Simulation summary

* ZnGePAs [R3m]: DFT-PBEsol incompressibility 70 GPa
* NaCuC2 [P4/mmm], uniaxially strained by -1% along [100]: DFT-r2SCAN calculated band-gap energy 1.02 eV
* hexagonal Ni3Sn: DFT-r2SCAN crystal density 9.767 g/cc, average nearest-neighbor distance ⟨dNN⟩ 2.539 Å, lattice constant a 5.246 Å, cell length c 4.206 Å, shortest Sn–X distance (X any atom) 2.624 Å; vs experiment: a = 5.293, c = 4.249 Å (LT, Mg3Cd type, powder, X-ray diffraction)
* Cs2KOI [P4/mmm]: MACE-MPA-0 (machine-learned potential) Voigt–Reuss–Hill shear modulus 10.07 GPa, VRH-averaged elastic modulus E 25.65 GPa, highest phonon frequency at q = 0 for the cell used in the calculation 170.1 cm^-1, VRH Poisson's ratio 0.273, aggregate compressional wave velocity VP 2.899 km s⁻¹, transverse wave speed cT in a polycrystalline solid 1.619 km s⁻¹